First-principles data

ordered Sr0.5Ca1.5P (R-3m) / rVV10 / transverse speed of sound in a polycrystal 2.244 km/s / elastic Debye temperature 225.3 K